Simulation summary

crystal, symmetry, functional, computed smallest direct gap [eV]
Sr2Pb2Cu3CmO8, P2/m, HSE06, 2.17
CsEuMgS3, Cmcm, HSE06, 1.55